DFT results

1. MnHf3Te4 (manganese hafnium telluride) in No. 164, spin-restricted: r²SCAN+rVV10 calculated band gap 0.0 eV